Q: What does PBEsol on HSE06 geometries give for a technetium-for-gallium substitution in monoclinic Ga2O3 (charge +2, spin 1, on the Ga site with 6 O at a mean 2.00 Å, about C1 symmetry, nucleus: Ga with 4 O at 1.81 to 1.91 Å, 3.41 Å from the atom with the most spin) (remark: the isotropic part lacks core polarization)?
A: The isotropic hyperfine parameter a(⁶⁹Ga) is 21.7 MHz and the Ga-69 dipolar hyperfine constant A_dip (A∥ = A_iso + 2A_dip) is 1.97 MHz.

Task: estimate the DD-PBE0 on HSE06 geometries result for Ca on Ga's site next to Mg on Ga's site in wurtzite GaN (P63mc) (charge 0, spin 1, about C1 symmetry, nucleus: Ga with 4 N at 1.92 to 1.95 Å, 1.93 Å from the atom with the most spin) (remark: the isotropic part lacks core polarization).
Answer: isotropic hyperfine parameter a(⁶⁹Ga) -48.9 MHz and Ga-69 dipolar hyperfine constant A_dip (A∥ = A_iso + 2A_dip) 0.73 MHz

Task: estimate the r2SCAN on HSE06 geometries result for Pt on Ga's site in zinc-blende GaAs (F-43m) (charge 0, spin 3/2, about Td symmetry, nucleus: Ga with 4 As at 2.45 to 2.46 Å, 6.92 Å from the atom with the most spin, mean of 12 alike) (remark: the ground state is unsure; the isotropic part lacks core polarization; in a test radical the isotropic part was over 25% off the all-electron value).
Answer: isotropic hyperfine parameter a(⁶⁹Ga) 1.58 MHz and Ga-69 dipolar hyperfine constant A_dip (A∥ = A_iso + 2A_dip) 0.21 MHz